Computed values

Calculations on water attack facilitated by HF(aq) on the SiN_x model cluster Si(NH2)3-NHSiH3 with rupture of the Si–N bond (3 added explicit waters, c(etchant) = 1 mol/L, along the associative path) with ωB97M-V/C-PCM//B3LYP-D4 (remark: this method missed its lab check) yield a G(reactant complex) − G(separated reactants) at 25 °C of 9.6 kJ/mol, a first transition-state free energy referenced to the reactants at infinite separation (silicon–oxygen bond formation, 25 °C) of 34.3 kJ/mol, a free energy of intermediate 1 (adduct) at 25 °C with respect to the separated reactants of 29.2 kJ/mol, a ΔG(IM2) relative to isolated reactants (adduct, T = 25 °C) of -3.3 kJ/mol, a Gibbs free energy of TS3 (H transfer) relative to the separated reactants at 25 °C of 30.5 kJ/mol and a Gibbs free energy of the third intermediate (adduct) relative to the separated reactants at 25 °C of -14.6 kJ/mol.
Calculations on aqueous Si-N scission of Si(NH2)3-NH2 (SiN cluster model) by 2 HF (associative mechanism, 3 additional explicit waters, preformed etchant complex at 1 mol/L) with LC-ωPBE-D3(BJ)/SMD//B3LYP-D4 (remark: this method missed its lab check) yield a G(reactant complex) − G(separated reactants) at 25 °C of -21.1 kJ/mol, a first transition-state free energy referenced to the reactants at infinite separation (silicon–fluorine bond formation, 25 °C) of -1.8 kJ/mol, a free energy of intermediate 1 (adduct) at 25 °C with respect to the separated reactants of -52.4 kJ/mol, a free energy at 25 °C of the second activated complex (2 hydrogen transfers) relative to the sum of the individual reactant free energies of -51.7 kJ/mol, a ΔG(IM2) relative to isolated reactants (adduct, T = 25 °C) of -92.8 kJ/mol and a free energy at 25 °C of the third activated complex (cleavage of the Si-N bond) with the separated reactants taken as zero of -46.2 kJ/mol.
Calculations on the aqueous cleavage of the Si-O bond of Si(CH3)(OH)2-OSiH3 (a cluster model of a low-k organosilicate) by water (helped by HF) (3 further explicit waters, etchant at 1 mol/L, direct path with no adduct) with ωB97M-V/SMD//B3LYP-D4 (remark: this method missed its lab check) yield a G(reactant complex) − G(separated reactants) at 25 °C of 20.0 kJ/mol, a Gibbs free energy of the transition state (Si–O formation, Si–O cleavage and 5 H transfers) relative to the separated reactants at 25 °C of 96.3 kJ/mol and a product-complex free energy at 25 °C, referenced to the free reactants of 42.7 kJ/mol.
With r2SCAN-D4/SMD//B3LYP-D4, we obtain for silicon–oxygen bond rupture by F⁻ together with NH4⁺ in water for the Si(CH3)3–OSiH3 cluster representing a low-k organosilicate (associative mechanism, 3 additional explicit waters, preformed etchant complex at 1 mol/L) (remark: this method missed its lab check) a G(reactant complex) − G(separated reactants) at 25 °C of 30.2 kJ/mol, a first transition-state free energy referenced to the reactants at infinite separation (silicon–fluorine bond formation, 25 °C) of 84.0 kJ/mol, a G(adduct intermediate) − G(separated reactants) at 25 °C of 76.6 kJ/mol, a G_rel(TS2) at 25 °C (Si–O bond rupture, isolated reactants = 0) of 75.7 kJ/mol and a product-complex free energy at 25 °C, referenced to the free reactants of 40.3 kJ/mol.